GeNb2GaSb2 in P-4m2 was studied in r2SCAN, where its E_form equals -0.4 eV per atom.
Within r2SCAN, Sr2LaHfO6 in C2/m is found to have an E_form of -3.2 eV per atom.
Ba2SrIn2 in P-3m1 was studied in MACE-MPA-0 (machine-learned potential), where its E_form equals -0.3 eV per atom.
Within PBEsol, CaIrCuSi2 in I-4m2 is found to have an E_form of -0.6 eV per atom.
Within r2SCAN, Hf2ZrVN4 in Pmmm is found to have an E_form of -1.7 eV per atom.
Heusler HfPd2In was studied in r2SCAN-L, where its E_form equals -0.7 eV per atom.
Within PET-MAD-S 1.6 (machine-learned potential), CuGaZn in P4/nmm is found to have an E_form of 0.0 eV per atom.
Within MACE-MPA-0+D3(BJ) (machine-learned potential), Be2Zn4S2TeSe3 in C2 is found to have an E_form of -0.7 eV per atom.
Within TPSS, V4WRu in P4/mmm is found to have an E_form of -0.2 eV per atom.
Sc4HfZrCo6 in I4/mmm was studied in PBEsol, where its E_form equals -0.4 eV per atom.
In the lab, AlAsO4 (P3121) shows a formation enthalpy of -1431.1 kJ/mol (298.15 K). Within SevenNet-0 (machine-learned potential), alarsite (aluminum arsenate) is found to have an E_form of -2.0 eV per atom.
Within AM05, CrNi3Zn2 in P4/mmm is found to have an E_form of -0.2 eV per atom.
Experiment gives In2Te5 (phase not stated) a formation enthalpy of -45.8 kcal/mol (298 K). In2Te5 (diindium pentatelluride) in C2/m was studied in rVV10, where its E_form equals -0.2 eV per atom.
AlWCN in P3m1 was studied in r2SCAN, where its E_form equals -0.3 eV per atom.
Within rVV10, Hf2ZrTe4SSe in Cm is found to have an E_form of -1.0 eV per atom.
CoAu5 in Cmmm was studied in PBEsol (remark: not the ground state), where its E_form equals 0.1 eV per atom.